Compound	System	Theory	Remark	log₁₀(k_−1/s⁻¹), reverse step, per site with θ = 1 for each reacting adsorbate, T = 300 °C
*N<sub>2</sub>O → *N<sub>2</sub> + *O on Rh(111) predosed with oxygen to 9.9 atoms nm⁻²	1.01 nm² cell	harmonic transition-state theory on optB88-vdW//rev-vdW-DF2	the same calculation in rev-vdW-DF2 missed its lab check on clean surfaces' barriers; the layer rearranges into a higher form than its reference, and a lower one may exist; the barrier may be far too high, as the path may not begin at the reactant's lowest pose; the search may have missed a lower arrangement of the layer	-9.8